Simulation summary

When a Mn_Cr center in HCrO2 (Pc) (on 1 of 12 sublattice sites) is calculated with DFT-LDA, the net magnetic moment of the simulation cell (spin only) is 0.998 Bohr magnetons and the largest local magnetic moment (spin contribution) is 3.352 Bohr magnetons.
We ran rVV10 on Cl substituting for S (site 1 of 2) in CrS2 (R3m) (1 in 32) and found that its lattice parameter a is 3.093 Å, its unit-cell parameter c is 18.20 Å, its ⟨d_NN⟩ (dopant site, 3-fold coordination) is 2.420 Å and its relative change in volume per atom is 0.570 %.